crystal; symmetry; system; theory; remark; result; lab value
CrB-type ThPt; -; -; r2SCAN meta-GGA; -; E_form -1.31 eV/atom; -
CuS; Cm, monoclinic; -; phonons alone in PBEsol, at 300 K; -; electron mean free path at room temperature 8.5 nm; -
K₂BC₃N₃; Fdd2, orthorhombic; -; r²SCAN+rVV10; -; calculated direct gap E_g^dir 2.70 eV; -
TlZn2SbTe4; P-3m1; -; r²SCAN+rVV10; -; net magnetization 0.00 Bohr magnetons per atom; -
CsHgTaTe4; I-4; -; r2SCAN meta-GGA; -; static k value 10.6; -
K₂NbO₃(OH); Cm, monoclinic; -; DD-r²SCANH with spin-orbit coupling; -; calculated band gap 4.65 eV; -
TeO2; P-421m; -; HSE06 hybrid DFT; -; calculated band gap 3.87 eV; TeO2 (amorphous): optical gap = 3.79 eV (bulk glass)
Li₃In; Fm3̄m, cubic; -; PBEsol, at 300 K with vibrations; -; atomic volume at room temperature with phonon contributions (PBEsol) 18.47 Å³ per atom; -
LiSbS2; Fdd2; -; r²SCAN+rVV10; -; energy above the convex hull of competing phases 15 meV/atom; -
LuAlCO; P3m1, trigonal; -; r2SCAN meta-GGA; -; "D_calc 7.51 g/cm^3; energy above the convex hull of competing phases 17 meV/atom; cohesive energy 6.46 eV/atom"; -
BaPbCl₄; P2₁/m, monoclinic; -; r²SCAN+rVV10; -; "minimum optical phonon frequency at q = 0 23 1/cm; maximum zone-center phonon frequency with LO-TO splitting 228 1/cm; average frequency ω_avg of the polar lattice vibrations 39 1/cm"; -
delafossite CuInO₂; -; -; r2SCAN meta-GGA; -; "D_calc 6.39 g/cm^3; energy above the convex hull of competing phases 18 meV/atom; cohesive energy 4.32 eV/atom"; -
Ba₂PbWO₆; R3̄, rhombohedral; -; DD-r²SCANH with spin-orbit coupling; -; lowest direct band-to-band transition energy minus band gap in DD-r2SCANH 0.01 eV; -
GeSiO₄; I4̄, tetragonal; -; DFT (PBEsol); -; "frequency of the most intense Raman mode above 50 cm⁻¹ 382 1/cm; absolute Raman efficiency of the dominant line at wavenumbers greater than 50 cm⁻¹ 203.6 10⁻⁹ per cm and steradian; Raman efficiency summed over all non-longitudinal modes above 50 cm⁻¹ 267.9 10⁻⁹ per cm and steradian; Raman peak area ratio A_strongest/A_total for non-LO modes above 50 cm⁻¹ 76 %; maximum phonon frequency ω_max at the Gamma point (no NAC) 992 1/cm"; -
LaBi₃S₆; Pmn2₁, orthorhombic; -; r²SCAN+rVV10; -; "minimum optical phonon frequency at q = 0 32 1/cm; maximum zone-center phonon frequency with LO-TO splitting 314 1/cm; average frequency ω_avg of the polar lattice vibrations 73 1/cm"; -
LiMgGa; P3m1, trigonal; wavelength: 300, thickness: 10; PBEsol, from the optical spectrum; -; Drude plasma frequency 5.87 eV; -
Mg₂NF; Pmma, orthorhombic; -; r2SCAN meta-GGA; without LO-TO splitting; maximum zone-center phonon frequency (no LO-TO splitting) 640 1/cm; -
CoRuZnB₂; Amm2, orthorhombic; -; r²SCAN+rVV10; -; net magnetization 0.00 Bohr magnetons per atom; -
MgBeF₄; I4̄, tetragonal; -; r²SCAN, of the electrons alone, at long wavelengths; -; "index of refraction 1.219; double refraction 0.001"; -
NaZrS2; P63/mmc; -; DFT (PBE); -; E_form -1.52 eV/atom; -
CuTh₂Te₆; Pm, monoclinic; -; DFT-LDA; -; calculated band gap 0.00 eV; -
Rb2AgRhI6; P-3m1; -; HSE06 hybrid DFT; -; calculated band gap 1.63 eV; -
PdAu₂O₄; P4/m, tetragonal; -; DFT (PBEsol); -; D_calc 8.67 g/cm^3; -
KBa2NH2; R-3m; -; G0W0 from r²SCAN (with r²SCAN's spin-orbit coupling added); -; "calculated smallest direct gap from G0W0 with spin-orbit coupling 2.85 eV; calculated direct QP gap minus fundamental QP gap (G_0W_0, SOC included) 0.05 eV"; -
Tl₂SrHfS₄; C2/c, monoclinic; -; r²SCAN+rVV10; -; average electron effective mass 1.10 m_e; -
Li₃IrPd₂; P6̄m2, hexagonal; -; r2SCAN meta-GGA; -; V/N 13.5 Å³ per atom; -
Ta₂MoTc; Fm3̄m, cubic; -; DFT (PBE); -; net magnetization 0.00 Bohr magnetons per atom; -
NaSrHfSbO₆; F4̄3m, cubic; -; r2SCAN meta-GGA; -; "D_calc 6.49 g/cm^3; energy above the convex hull of competing phases 9 meV/atom; cohesive energy 5.59 eV/atom"; -
Be(N₃)Cl; P2₁/m, monoclinic; -; r²SCAN+rVV10; -; V/N 14.3 Å³ per atom; -
Rb2IrTlH6; Fm-3m; -; r²SCAN+rVV10; -; "D_calc 6.43 g/cm^3; energy above the convex hull of competing phases 29 meV/atom; cohesive energy 2.87 eV/atom"; -
Sr3SnSe2S2; Cm; -; r2SCAN meta-GGA; -; net magnetization 0.00 Bohr magnetons per atom; -
BaCa3Pd; Pm-3m; -; r2SCAN meta-GGA; -; "lowest plasma energy ħω_p over all polarisations 2.79 eV; solar absorption efficiency of a flat surface 44 %; localized surface plasmon resonance quality factor −ε_1/ε_2 at 633 nm 0.63; R at 633 nm 56 %; light transmittance τ_v of a layer of thickness 10 nm under daylight illumination 49 %; difference in reflectivity between polarization directions at a wavelength of 633 nm 0 points"; -